compound; symmetry; system; method; calculated band-gap energy [eV]
Ga4S4TeSe; Imm2; -; HSE06; 3.05
Sr4SbTe2Cl; I4/mmm; -; mBEEF; 1.78
CaGeS2; Pm; in the CaGeSe2 lattice; optB86b-vdW; 1.06
ZnPdY; Cmcm; -; BEEF-vdW; 0.00
MoZn3O6; R3; +2% biaxial strain in (0001), no Poisson relaxation; HSE06; 3.35
Nb4TiTaSi4; P4/m; +1% biaxial strain in (001), no Poisson relaxation; PBEsol; 0.00
Sn4Cu2In; R-3m; -; HSE12; 0.00
ZnAgMg; Imma; -; HSE06; 0.00
Pb7Se2Te5; C2/m; -; CAM-B3LYP; 3.28
Zn3Cd3S2Te4; P3m1; strained +1.12% in shear between [1-100] and [0001]; GW (G0W0@r2SCAN); 1.01
Fe2ZrSi2; I4/mmm; -; PBEsol+SOC; 0.00
Sn2CdBeAs4; I-4; -; TPSSh; 0.69